DFT results

r²SCAN run on amorphous multicomponent oxide with In, Ga and Zn cations in a mole ratio of 2:1:1, O atom (bonded to 2 In, 1 Ga and 1 Zn; 2.66 Å from the defect) at an O vacancy (charge 0; the missing O was bonded to 1 In and 2 Ga; nearest metals Ga at 1.6 Å, Ga at 1.6 Å, In at 2.1 Å, Zn at 3.2 Å and In at 3.2 Å) (remark: not checked against measurements; a learned potential made the glass; with the core hole its sign may differ) finished: initial-state O 1s binding energy relative to the average for oxygen in the defect-free film = 0.34 eV, initial-state O 1s core-level shift (CLS) from the same atom's binding energy in the pristine structure = -0.03 eV
PBEsol + non-self-consistent spin-orbit coupling on rescaled r2SCAN geometries run on orthorhombic Ru2Si [No. 62], self-supporting film (orientation (001), thickness 0.62 nm), 10-atomic-layer slab, both surfaces Si-terminated, unrelaxed spacing of 0.24 Å to the subsurface Ru layer, T = 300 K, transport along [010] (remark: not checked against measurements) finished: Sharvin conductance per unit width with EF shifted by -0.2 eV = 5.15 G₀/nm, Sharvin conductance per unit width with EF shifted by -0.1 eV = 4.74 G₀/nm, Sharvin conductance per unit width with EF shifted by +0.1 eV = 6.06 G₀/nm, Sharvin conductance per unit width with EF shifted by +0.2 eV = 6.47 G₀/nm
HSE06 run on low quartz (silicon(IV) oxide), aluminum-fluorine pair (Al_{Si}–F_{O}), charge -1, spin 1/2, about C1 symmetry, nucleus: F with 1 Al at 1.76 Å, part of the defect, 2.08 Å from the atom with the most spin (remark: this charge is never the stable one; in a test radical the isotropic part was over 25% off the all-electron value) finished: isotropic ¹⁹F hyperfine coupling constant = 965 MHz, anisotropic hf coupling A_aniso of ¹⁹F (A∥ = A_iso + 2A_aniso) = 213 MHz
optB88-vdW//rev-vdW-DF2 run on conversion of surface-bound cyclo[CCH2CH2CHCHCH2CH2CH] to cyclo[CCH2CH2CHCCH2CH2CH] by O adatoms, with OH* as co-product, on Ir(111) (remark: the same calculation in rev-vdW-DF2 missed its lab check) finished: activation barrier with respect to the separately adsorbed reactants = 1.26 eV
transition-state theory on rev-vdW-DF2//r2SCAN+rVV10 run on amorphous Al2O3 with 7.2 OH per 100 Å² of surface, Mo(CO)6 adsorbed on a full inhibitor layer of benzenethiol (bound by PhSH + OH* → C6H5S* + H2O; 2.7 per nm²), A = 1.11 nm² per cell (remark: not checked against measurements; one patch of a glass that a learned potential made; the slab has a lower form; with estimated vibrations) finished: molecular desorption activation energy from the local Arrhenius slope at 250 °C = 0.64 eV, log10 of the first-order rate constant for molecular desorption in s⁻¹ at 150 °C = 8.8, log10 of the first-order rate constant for molecular desorption in s⁻¹ at 250 °C = 10.3, log10 of the first-order rate constant for molecular desorption in s⁻¹ at 350 °C = 11.3
rev-vdW-DF2 run on reaction Ni(CO)4* → Ni(CO)3* + CO* on Al/Ni-terminated NiAl(110) precovered with 6.4 CO per nm², in-plane cell area 0.94 nm² (remark: this method missed its lab check on clean surfaces' barriers; it binds differently on the clean surface) finished: coverage-induced shift of the transition-state energy from its clean-surface value, both relative to the gas phase = 0.40 eV
r2SCAN on HSE06 geometries run on monoclinic HfO2 [P21/c], C on O's site, charge +3, spin 1/2, on the O site with 3 Hf at a mean 2.08 Å, about C1 symmetry, nucleus: Hf with 7 O at 2.07 to 2.20 Å, 2.91 Å from the atom with the most spin finished: spin density integrated over the atom's Voronoi cell = 0.009 electrons
transition-state theory on r2SCAN-D4//PBE0-D3(BJ) run on the gas-phase reaction SiMe2(NMe2)2 + NH3 → SiMe2(NH2)(NMe2) + HNMe2 (remark: not checked against measurements; the barrier from the reactants' complex may be much higher) finished: log10 of the rate per molecule in s⁻¹ at a co-reactant partial pressure of 100 Pa and 200 °C = -12.3, log10 of the rate per molecule in s⁻¹ at a co-reactant partial pressure of 100 Pa and 300 °C = -9.8, log10 of the rate per molecule in s⁻¹ at a co-reactant partial pressure of 100 Pa and 400 °C = -8.0